DFT results

elementary step CH3O* + * → CH3* + O* on Ru(10-11)
functional: RPBE//rev-vdW-DF2
remark: not checked against measurements
ΔE_r (each adsorbed species calculated separately): -0.81 eV

Al2Ti in Cmmm, (110) top surface, current along [001], single crystal with fully diffuse surfaces, with the a axis shorter than b
functional: r²SCAN + a Boltzmann size-effect model
remark: not checked against measurements; its bulk resistivity comes from a calculation that missed its lab check
295 K resistivity of a square nanowire, 5 nm × 5 nm cross-section: 66.3 micro-ohm cm
295 K resistivity of a square nanowire, 10 nm × 10 nm cross-section: 44.6 micro-ohm cm
295 K resistivity of a square nanowire, 20 nm × 20 nm cross-section: 33.2 micro-ohm cm

gas-phase ligand exchange Ir(acac)(cod) + Si2H6 → IrH(cod) + CH3C(O)CHC(CH3)OSiH2SiH3, acac: acetylacetonate, cod: 1,5-cyclooctadiene
functional: PW6B95-D3(BJ)//ωB97X-D3(BJ)
remark: not checked against measurements
ΔH_rxn at 298 K: 155.6 kJ mol⁻¹

clean α-Al2O3(0001), reacted ZnEt2 (split into C2H5Zn (on O) and C2H5 (on Al)), areal coverage of 0.73 per square nanometer
functional: r²SCAN on r²SCAN+rVV10 geometries
remark: other products may be lower
ΔVL on adsorption with respect to the adsorbate-free substrate: 0.24 eV

gaseous tricarbonyl(nitrosyl)cobalt (Co(CO)3(NO)), N atom (bonded to O and Co), molecule in isolation
functional: RPBE ΔSCF on r²SCAN+rVV10 geometries
N 1s BE (vs. E_vac, one-point calibration to experiment): 408.24 eV
N 1s BE shift from N with 3 bonded H neighbors in NH3 vapor: 2.72 eV

quartz (SiO2) in No. 154, complex of Si-site P and O-site S (P_Si–S_O), charge -1, atom: Si with 3 O at 1.63 to 1.64 Å and 1 S at 2.01 Å, 1.9 Å from the defect
functional: HSE06 ΔSCF on r²SCAN geometries
remark: such values missed their lab check; the frozen core may make Si's shifts 10 to 20% too large
ΔE_B(Si 2p) relative to the perfect crystal: -2.15 eV

low-density amorphous InGaZnO4 (4.75 g/cm³), O atom (bonded to 2 Ga and 1 Zn at 1.81 to 1.98 Å), pristine structure from quench run 4
functional: r²SCAN with semicore states
remark: such values missed their lab check; a learned potential made the glass
¹⁷O quadrupole coupling constant (C_Q): 4.27 MHz

gaseous IrBr(CO), name: bromo(carbonyl)iridium
functional: ωB97X-D3(BJ)
zero-point energy E_ZP: 0.239 eV
lowest vibrational frequency in the harmonic approximation: 35 1/cm
largest harmonic wavenumber: 2160 1/cm

H_i in a-Ga-Zn-O (Ga:Zn = 1:2), q = +1, H attached to an O that binds Zn at 1.95 Å, 2.01 Å and 2.08 Å, with the second-nearest O 2.47 Å from H
functional: r2SCAN meta-GGA
remark: a learned potential made the glass; this method's wavenumbers just missed their lab check
calculated harmonic O-H stretch frequency: 3716 1/cm
O–H bond distance: 0.968 Å
net Bader charge of H: 0.60 e

a-InGaZnO (In:Ga:Zn = 1:1:2), Zn atom (neighbours O at 1.92, 1.94, 2.00 and 2.05 Å; nearest metal Zn at 2.90 Å), pristine structure from quench run 6
functional: LAK ΔSCF on r²SCAN geometries
remark: not checked against measurements; a learned potential made the glass
Zn 2p XPS binding energy shift vs. the mean over Zn atoms in the defect-free film: 0.09 eV

H2PO4⁻-assisted hydrolysis of the Si–N bond in Si(NHSiH3)3-NH2 (a silicon nitride cluster model) in aqueous solution, microsolvated by 3 extra waters, 1 mol/L etchant, associative route
functional: PBE0-D3(BJ)/SMD//B3LYP-D4
remark: this method missed its lab check; ωB97M-V's Si-N barriers are far below those from measured etch rates
ΔG‡ at 25 °C (maximum rise in G from the reactants or any prior on- or off-path minimum): 49.7 kJ mol⁻¹
common logarithm of the transition-state theory (TST) rate per bond per second in 1 molar etchant at 25 °C: 4.1

the transition state of the gas-phase abstraction Zn(C2H5)2 + CH3 → Zn(CH3CH)(C2H5) + CH4, doublet path
functional: ωB97X-D3(BJ)
absolute frequency of the imaginary mode: 1620 1/cm
Σq_Hirshfeld (atoms of reactant 1): 0.03 e
summed atomic spin populations Σρ_spin of the reactant 1 fragment: 0.47

gaseous Be(OH)2, name: dihydroxoberyllium
functional: ωB97M-V without VV10//ωB97X-D3(BJ)
remark: not checked against measurements
static isotropic electronic polarizability α_iso: 3.53 Å³

clean (010)-oriented NiSi surface (Pnma convention, b shorter than a and c), surface Ni atom (bonded to 4 Si, and to C of the adsorbate; 0.1 Å above the adsorbate-free surface's top heavy atom) beside intact adsorbed Co(CO)3(NO), areal coverage of 0.89 per square nanometer
functional: PBEsol ΔSCF on r²SCAN+rVV10 geometries
remark: its lab check passed, but had no case like this; the thin slab distorts; the surface is metastable, as it has a lower form; partly dissociated, with a bond stretched by over 18%; a bond of the surface opens
ΔE_B(Ni 2p3/2) relative to the substrate line: -0.42 eV

gas-phase dissociative ionization e⁻ + SiI(OMe)2 → Si(OMe)2⁺ + I + 2 e⁻
functional: r²SCAN-D4//ωB97X-D3(BJ)
remark: not checked against measurements
thermodynamic threshold (T = 0 K): 9.90 eV

monoclinic HfO2 in P21/c, Cu on Hf's site, net spin 1 μB at charge 0 and 2 μB at charge -1, in a metastable form at charge -1
functional: r2SCAN meta-GGA
remark: the same atoms are lower as another defect; this method missed its lab check
(0/−) level relative to the valence band maximum: 0.32 eV
(0/−) level's depth below the conduction band minimum: 4.27 eV

missing O atom with 2 H atoms added, near the boundary of amorphous Al2O3 on amorphous InGaZnO4, within non-crystalline InGaZnO4, 6.6 Å from interface no. 2
functional: r2SCAN meta-GGA
remark: one site in one model; a lower structure may be missing; the passivant doesn't stay bonded at the defect; a nearby site is lower; a lower state of another sort isn't counted; an unsure charge correction; not checked against measurements
passivation energy with respect to molecular H2 for E_F at midgap of amorphous InGaZnO4 (exothermic < 0): -2.77 eV

the gas-phase dissociative electron attachment e⁻ + Ru(C2H4)(CO) → Ru(C2H4)⁻ + CO
functional: PBE0-D3(BJ)//ωB97X-D3(BJ)
remark: not checked against measurements; a ground state's spin is unsure
thermodynamic threshold (T = 0 K): 1.61 eV

ethylcyclopentadienyl adsorbates on iridium (211), supercell area of 1.82 nm²
functional: r²SCAN+rVV10//rev-vdW-DF2
remark: not checked against measurements
E_form per adsorbate (mean, 0.5 nm⁻², reference states CH4(g), H2(g)): 4.58 eV
E_form per adsorbate (mean, 1.1 nm⁻², reference states CH4(g), H2(g)): 4.61 eV
E_form per adsorbate (mean, 1.6 nm⁻², reference states CH4(g), H2(g)): 4.73 eV
E_form per adsorbate (mean, 2.2 nm⁻², reference states CH4(g), H2(g)): 4.82 eV
E_form per adsorbate (mean, 2.7 nm⁻², reference states CH4(g), H2(g)): 5.35 eV
E_form per adsorbate (mean, 3.3 nm⁻², reference states CH4(g), H2(g)): 5.80 eV

NiAl in No. 221, free-standing (100) nanofilm (thickness 0.72 nm), 5 atomic planes, Al termination on each side, ordered N adsorption on the top surface at 6.1 atoms nm⁻²
functional: RPBE on rescaled r²SCAN geometries
remark: not checked against measurements
surface binding energy per adsorbed N atom with respect to ½ N2 (negative if favourable, not ZPE-corrected): -0.69 eV

4H-SiC(0001) surface with each topmost Si atom terminated by one H atom, etch step (*C)3SiH + Br(g) → (*C)3Si• + HBr(g) (Br• taking H), cell area 0.98 nm²
functional: r²SCAN+rVV10
remark: not checked against measurements; on the hexagonally stacked one of this polytype's two terraces; without the halogen atom's spin-orbit coupling
adsorption energy ΔE_ads of the unreacted species (more negative = more strongly bound): -0.58 eV
reaction energy from separated reactants to separated products: -0.07 eV

WO2 surface species on an WSi2(112) slab (tetragonal, Si-terminated)
functional: RPBE//rev-vdW-DF2
remark: the same calculation in rev-vdW-DF2 missed its lab check; the surface itself rearranges
adsorption energy (negative values indicate binding): -4.90 eV
formation energy with W(s), H2O(g) and H2(g) as reference states: -1.11 eV

O diffusion within the Σ5 symmetric tilt grain boundary with (310) boundary plane and [001] tilt axis in fcc Cu
functional: RPBE
remark: the same calculation in r2SCAN missed its lab check
Q ∥ [001] (incl. any defect formation): 0.27 eV
Q ∥ [1-30] (incl. any defect formation): 0.60 eV
change in diffusion activation energy from bulk to boundary (direction of lowest activation energy): -0.20 eV
minimum Q_gb plus segregation energy, relative to lattice diffusion: -1.08 eV

gaseous GeH2(py), name: dihydrido(pyridine)germanium
functional: ωB97M-V//ωB97X-D3(BJ)
change in cation energy upon geometry optimization from the neutral structure: -0.74 eV
energy of the optimised anion relative to the vertically formed anion: -0.25 eV